At the the RPA on two polymorphs level, barite-type CaSO4 in Pnma shows a correction by the RPA to the energy above the start of 0.0 meV per atom and an energy above the start by the RPA of 0.0 meV per atom.